First-principles data

| crystal | symmetry | system | theory | remark | result |
|---|---|---|---|---|---|
| clean Ir(111) | - | C atom (in C10H9Co2O4; bonded to C, and to 3 Ir of the surface) of reacted dicobalt hexacarbonyl tert-butylacetylene (split into C10H9Co2O4 (on Ir), 2 × CO (on Ir) and H (on Ir)), surface coverage 0.63 nm⁻² | PBEsol ΔSCF on r2SCAN+rVV10 geometries | not checked against measurements; other products may be lower | core-level C 1s binding-energy shift (relative to C bonded to H, C and 2 Co in gaseous CCTBA, after adding the adsorbate-free surface's work function) -0.36 eV |
| hydrogen interstitial (H_i) in a-In-W-Zn-O with In:W:Zn = 3:1:2 | - | averaged over samples, Fermi level at EC, chemical potential from ½H2 | HSE06 (relaxed in HSE06) | a learned potential made the glass; not checked against measurements; single trapped electrons weren't searched, and may be lower in hybrids | formation energy at the most stable site (charge +1) -0.63 eV; formation energy at the most stable site (charge -1, counting only the hydride at -1) 0.01 eV |
| amorphous ternary oxide containing gallium and zinc in a mole ratio of 1 to 5 | - | Zn atom (bonded to 4 O at 1.99 to 2.14 Å), defect-free quenched configuration #5 | r2SCAN with semicore states | such values missed their lab check; a learned potential made the glass | quadrupole coupling C_Q of ⁶⁷Zn 20.8 MHz |
| MoSi2 | I4/mmm | cleavage through a sheet of C on Si sites in the (001) plane, C11b structure, 2.44 C per nm² or 1 per 4 primitive cells of the plane, neutral cell, cut between atomic planes 1.33 Å apart, with Si outermost on both sides | RPBE on rescaled r2SCAN geometries | not checked against measurements | change in the rigid work of separation per C atom (from the pure crystal's) -1.82 eV; peak traction (in rigid separation, estimated at r2SCAN's peak opening) 28.4 GPa; relative change in the peak traction (from the pure crystal's, estimated at r2SCAN's peak opening) -11.8 % |